crystal; symmetry; method; remark; result
trigonal Zr₂SrAs₃; P3̄m1; the RPA on formation and cohesion (on r²SCAN's orbitals); from hcp Zr; E_f (RPA) -1.25 eV per atom
Heusler SnNi₂Sc; Fm3̄m; the RPA on formation and cohesion (on r²SCAN's orbitals); from white Sn; E_f (RPA) -0.58 eV per atom
tetragonal Pt₂Co; I4₁/amd; the RPA on formation and cohesion (on r²SCAN's orbitals); from ferromagnetic hcp Co; E_f (RPA) -0.16 eV per atom
tetragonal GaScCu₂S₄; I4̄; the RPA on formation and cohesion (on r²SCAN's orbitals); -; "E_f (RPA) -1.02 eV per atom; RPA cohesive energy 4.03 eV per atom"